Calculated properties

Q: What does r2SCAN+rVV10 give for Cu2WS4/GaS bilayer?
A: The interlayer binding energy is 12.12 meV Å⁻², the interlayer spacing is 3.313 Å and the interface dipole potential step is 0.067 eV.

Task: estimate the r2SCAN+rVV10 with HSE06 band edges result for Pnma GdScO3(100) on Fm-3m CeO2(110) (remark: 4f levels left out).
Answer: ΔEv (GdScO3 relative to CeO2) -0.64 eV and ΔEc (GdScO3 relative to CeO2) 2.16 eV

Task: estimate the r2SCAN+rVV10 result for monoclinic MoO2(100) on Ba2MgWO6(111).
Answer: shortest film–substrate distance 2.03 Å and interfacial dipole energy 1.70 eV

Task: estimate the DFT-r2SCAN result for Zr5Si3 on top of Si(001), with segregated Li.
Answer: interfacial energy γ 0.84 J/m²

Task: estimate the HSE06 + spin-orbit coupling result for GaAs/Al0.375Ga0.625As on GaAs(001).
Answer: ΔEc (Al0.375Ga0.625As relative to GaAs) 0.293 eV, ΔEv (GaAs relative to Al0.375Ga0.625As) 0.216 eV, calculated band gap of GaAs 1.304 eV and calculated band gap of Al0.375Ga0.625As 1.812 eV

Task: estimate the r2SCAN+rVV10 result for TiAl(001) on BaGeO3(001) (remark: this method failed a lab check: work of separation).
Answer: work of separation 1.66 J/m²

Q: What does r2SCAN+rVV10 give for I4/mmm TiAl3(001) on F-43m CdS(100)?
A: The shortest film–substrate distance is 2.40 Å and the interfacial dipole energy is -1.93 eV.

Q: What does r2SCAN+rVV10 give for NaNO3(0001) on ZnSiO3(100)?
A: The work of separation is 0.62 J/m² and the shortest film–substrate distance is 2.04 Å.

Task: estimate the r2SCAN+rVV10 with HSE06 band edges result for P42/mnm SnO2(100) on F-43m YPtSb(110).
Answer: ΔEv (SnO2 relative to YPtSb) -3.43 eV and ΔEc (SnO2 relative to YPtSb) -1.22 eV

Task: estimate the r2SCAN with HSE06 band edges result for HfIr3 on top of Si(111) (remark: this method failed its lab check).
Answer: n-type Schottky barrier height 0.46 eV and p-type Schottky barrier height 0.65 eV

Q: What does r2SCAN+rVV10 give for Tl(0001) on Li-terminated LiAlO2(101)?
A: The interfacial separation is 1.98 Å.

Task: estimate the r2SCAN+rVV10 result for Au(001) on C49-structured TiSi2(111).
Answer: work of separation 2.27 J/m², work of adhesion (capped at twice the metal surface energy) 2.27 J/m² and interfacial separation 1.75 Å

Q: What does r2SCAN+rVV10 with HSE06 band edges give for rhombohedral MoS2(0001) deposited on CdTe(111)B?
A: The ΔEv (MoS2 relative to CdTe) is 0.51 eV and the ΔEc (MoS2 relative to CdTe) is 0.63 eV.

Q: What does r2SCAN+rVV10 give for Ni3P(110) on K3AuO(110)?
A: The shortest film–substrate distance is 2.94 Å and the interfacial dipole energy is 3.06 eV.

Q: What does r2SCAN+rVV10 give for YbPd(110) on TiSe2(0001)?
A: The work of separation is 1.57 J/m², the shortest film–substrate distance is 2.72 Å and the Φ(YbPd) − Φ(TiSe2) is -2.29 eV.

Q: What does r2SCAN+rVV10 give for MoSi2(001) on ScAlN2(010) [wurtzite (10-10)]?
A: The shortest film–substrate distance is 1.83 Å and the interfacial dipole energy is 3.10 eV.

Task: estimate the r2SCAN+rVV10 result for Ra(100) on trigonal La2O3(01-11) (remark: this method failed a lab check: work of separation).
Answer: work of separation 0.49 J/m²

Q: What does r2SCAN+rVV10 give for ZrRh3(111) on Sr(0001)?
A: The work of separation is 2.38 J/m², the shortest film–substrate distance is 2.73 Å and the Φ(ZrRh3) − Φ(Sr) is 1.65 eV.

Q: What does r2SCAN with hybrid band edges give for the Ta0.7Mg0.3O2.05/WSe2 monolayer insulator-semiconductor interface (remark: a learned potential made the glass; this method failed its lab check)?
A: The conduction band offset (Ta0.7Mg0.3O2.05 minus WSe2) is 0.788 eV and the valence band offset (barrier for holes from WSe2 into Ta0.7Mg0.3O2.05) is 3.415 eV.

Q: What does DFT-r2SCAN give for YTe on top of AlSb(001)?
A: The interfacial energy γ is -0.10 J/m².

Task: estimate the r2SCAN+rVV10 result for Pd(001) on Si-terminated Ti3SiC2(0001).
Answer: interfacial separation 1.54 Å

Task: estimate the r2SCAN+rVV10 with HSE06 band edges result for R-3m TlErS2(0001) on P-1 Nb2Se9(010) (remark: 4f levels left out).
Answer: ΔEv (TlErS2 relative to Nb2Se9) 0.61 eV and ΔEc (TlErS2 relative to Nb2Se9) 0.93 eV

Task: estimate the a dielectric-dependent hybrid + spin-orbit coupling result for β-Al0.5Ga1.5O3/β-Al0.5In0.25Ga1.25O3 on β-Ga2O3(010) (remark: this method failed a lab check: barrier for holes).
Answer: ΔEv (β-Al0.5Ga1.5O3 relative to β-Al0.5In0.25Ga1.25O3) -0.034 eV

Task: estimate the DFT-r2SCAN result for Ti2Pd on top of AlSb(110).
Answer: interfacial energy γ 0.38 J/m²